DFT results

alpha-quartz SiO2 (P3221), Tc on Si's site, charge -1, spin 2, about C2 symmetry, nucleus: O with 2 Si at 1.60 to 1.62 Å, 3.54 Å from the atom with the most spin, mean of 2 alike / DD-PBE0 on HSE06 geometries / ¹⁷O isotropic hyperfine coupling constant: -0.27 MHz / axial component of the ¹⁷O hyperfine tensor, (A∥ − A_iso)/2: -0.23 MHz / eQV_zz/h at the ¹⁷O nucleus: -5.80 MHz / Voronoi spin population of the atom: 0.003 electrons
A-lanthanum oxide, Hf_La–Y_La pair, charge 0, spin 1/2, about C1 symmetry, nucleus: O with 1 Y at 2.22 Å and 3 La at 2.34 to 2.38 Å, 4.45 Å from the atom with the most spin, mean of 2 alike / HSE06 / ¹⁷O isotropic hyperfine coupling constant: -3.18 MHz / axial component of the ¹⁷O hyperfine tensor, (A∥ − A_iso)/2: -3.78 MHz / eQV_zz/h at the ¹⁷O nucleus: 0.68 MHz / η: 0.17 / Voronoi spin population of the atom: 0.065 electrons / p contribution to the site's PAW-sphere spin magnetisation: 0.015 electrons
monoclinic hafnium oxide, C_O–Ta_Hf pair, charge -2, spin 1/2, on the O site with 4 Hf at a mean 2.20 Å, about C1 symmetry, nucleus: O with 2 Hf at 2.03 to 2.11 Å and 1 Ta at 2.08 Å, 2.08 Å from the atom with the most spin / DD-PBE0 on HSE06 geometries / ¹⁷O isotropic hyperfine coupling constant: 4.31 MHz / axial component of the ¹⁷O hyperfine tensor, (A∥ − A_iso)/2: -2.88 MHz / eQV_zz/h at the ¹⁷O nucleus: -1.65 MHz / Voronoi spin population of the atom: 0.043 electrons
θ-alumina (C2/m), Ga_Al–V_O pair, charge +1, spin 1/2, on the Al site with 4 O at a mean 1.77 Å and the O site with 3 Al at a mean 1.83 Å, about Cs symmetry, nucleus: O with 3 Al at 1.75 to 1.89 Å, 3.12 Å from the atom with the most spin, mean of 2 alike / PBEsol on HSE06 geometries (remark: this charge is never the stable one) / ¹⁷O isotropic hyperfine coupling constant: -8.70 MHz / axial component of the ¹⁷O hyperfine tensor, (A∥ − A_iso)/2: -2.84 MHz / eQV_zz/h at the ¹⁷O nucleus: 2.49 MHz / Voronoi spin population of the atom: 0.026 electrons
wurtzite zinc oxide (P63mc), Cu_Zn–Mg_Zn pair, charge +1, spin 1, about C1 symmetry, nucleus: O with 1 Cu at 1.89 Å, 1 Mg at 1.97 Å and 2 Zn at 2.03 to 2.04 Å, 1.89 Å from the atom with the most spin / PBEsol on HSE06 geometries / ¹⁷O isotropic hyperfine coupling constant: -6.21 MHz / axial component of the ¹⁷O hyperfine tensor, (A∥ − A_iso)/2: -7.16 MHz / Voronoi spin population of the atom: 0.141 electrons
monoclinic zirconia (P21/c), Ge_Zr–Nb_Zr pair, charge 0, spin 1/2, about C1 symmetry, nucleus: O with 3 Zr at 2.10 to 2.22 Å, 2.42 Å from the atom with the most spin / DD-PBE0 on HSE06 geometries (remark: this charge is never the stable one) / ¹⁷O isotropic hyperfine coupling constant: -38.4 MHz / axial component of the ¹⁷O hyperfine tensor, (A∥ − A_iso)/2: -8.99 MHz / eQV_zz/h at the ¹⁷O nucleus: -0.93 MHz / Voronoi spin population of the atom: 0.066 electrons
rutile tin dioxide, point defect Hg_Sn, charge -1, spin 1/2, about C2h symmetry, nucleus: O with 2 Sn at 2.03 Å and 1 Hg at 2.14 Å, 2.14 Å from the atom with the most spin, mean of 2 alike / PBEsol on HSE06 geometries / ¹⁷O isotropic hyperfine coupling constant: -62.9 MHz / axial component of the ¹⁷O hyperfine tensor, (A∥ − A_iso)/2: -22.8 MHz / eQV_zz/h at the ¹⁷O nucleus: 7.85 MHz / Voronoi spin population of the atom: 0.145 electrons
Si2N2O (Cmc21), P on Si's site next to P on Si's site, charge +1, spin 1/2, about C1 symmetry, nucleus: O with 1 P at 1.50 Å, 2.22 Å from the atom with the most spin / PBEsol on HSE06 geometries (remark: this charge is never the stable one) / ¹⁷O isotropic hyperfine coupling constant: -213 MHz / axial component of the ¹⁷O hyperfine tensor, (A∥ − A_iso)/2: -23.8 MHz / eQV_zz/h at the ¹⁷O nucleus: -4.61 MHz / Voronoi spin population of the atom: 0.172 electrons
HfZrO4 (Pc), F on O's site next to Ti on Hf's site, polar orthorhombic phase, Hf and Zr in alternate (001) planes, charge +2, spin 1/2, on the O site with 1 Hf and 2 Zr at a mean 2.11 Å, about C1 symmetry, nucleus: O with 2 Hf at 2.06 to 2.11 Å and 1 Zr at 2.19 Å, 2.78 Å from the atom with the most spin / HSE06 / ¹⁷O isotropic hyperfine coupling constant: -4.47 MHz / axial component of the ¹⁷O hyperfine tensor, (A∥ − A_iso)/2: -4.57 MHz / eQV_zz/h at the ¹⁷O nucleus: 1.05 MHz / η: 0.57 / Voronoi spin population of the atom: 0.025 electrons / integrated s spin density inside the atomic PAW sphere: 0.001 electrons
cubic Y2O3 (Ia-3), Ge on Y's site, charge 0, spin 1/2, on the Y site with 6 O at a mean 2.28 Å, about C3 symmetry, nucleus: O with 3 Y at 2.17 to 2.23 Å, 2.62 Å from the atom with the most spin, mean of 3 alike / DD-PBE0 on HSE06 geometries (remark: this charge is never the stable one) / ¹⁷O isotropic hyperfine coupling constant: -38.8 MHz / axial component of the ¹⁷O hyperfine tensor, (A∥ − A_iso)/2: -8.55 MHz / eQV_zz/h at the ¹⁷O nucleus: -1.84 MHz / Voronoi spin population of the atom: 0.066 electrons
beta-gallium oxide (C2/m), Fe_Ga–Zn_Ga pair, charge 0, spin 2, on the Ga site with 4 O at a mean 1.84 Å and the Ga site with 6 O at a mean 2.00 Å, about C1 symmetry, nucleus: O with 1 Fe at 1.75 Å, 1 Zn at 2.03 Å and 1 Ga at 2.05 Å, 1.75 Å from the atom with the most spin / DD-PBE0 on HSE06 geometries / ¹⁷O isotropic hyperfine coupling constant: -7.33 MHz / axial component of the ¹⁷O hyperfine tensor, (A∥ − A_iso)/2: 9.63 MHz / eQV_zz/h at the ¹⁷O nucleus: -7.33 MHz / Voronoi spin population of the atom: 0.026 electrons
zirconium silicate (I41/amd), Al_Si–H_i pair, charge -1, spin 1/2, about C1 symmetry, nucleus: O with 1 Si at 1.60 Å and 2 Zr at 2.19 to 2.20 Å, 2.19 Å from the atom with the most spin / PBEsol on HSE06 geometries (remark: this charge is never the stable one) / ¹⁷O isotropic hyperfine coupling constant: 4.98 MHz / axial component of the ¹⁷O hyperfine tensor, (A∥ − A_iso)/2: -0.78 MHz / Voronoi spin population of the atom: 0.030 electrons